{"compound": "non-crystalline In–Ga–Zn oxide with [In]:[Ga]:[Zn] = 2:1:3", "system": "O atom (bonded to 3 Zn; 3.04 Å from the defect) at interstitial H (charge -1; as a hydroxyl; nearest metals Zn at 2.1 Å, Zn at 2.3 Å, Zn at 2.4 Å, In at 2.5 Å and In at 2.7 Å)", "method": "DFT-r2SCAN", "remark": "not checked against measurements; a learned potential made the glass; the structure isn't a minimum in HSE06; metals trap two of the electrons, and in HSE06 such forms are almost never as stable as charge +1; includes a lasting rearrangement of the glass; without the cell's charged background, about 0.2 eV higher per unit of positive charge; with the core hole its sign may differ", "initial-state O 1s binding-energy shift (relative to its element's mean in the defect-free film) [eV]": -0.52, "initial-state O 1s binding-energy shift (relative to the same atom without the defect) [eV]": 0.06}
{"compound": "non-crystalline In–Ga–Zn oxide with [In]:[Ga]:[Zn] = 3:2:1", "system": "O atom (bonded to 2 In and 1 Ga; 3.59 Å from the defect) at an O vacancy (charge +2; the missing O was bonded to 1 In and 2 Ga; nearest metals Ga at 1.9 Å, Ga at 2.1 Å, In at 2.1 Å, In at 3.3 Å and Ga at 3.5 Å)", "method": "DFT-r2SCAN", "remark": "not checked against measurements; a learned potential made the glass; includes a lasting rearrangement of the glass; without the cell's charged background, about 0.2 eV higher per unit of positive charge; with the core hole its sign may differ", "initial-state O 1s binding-energy shift (relative to its element's mean in the defect-free film) [eV]": 0.13, "initial-state O 1s binding-energy shift (relative to the same atom without the defect) [eV]": 0.09}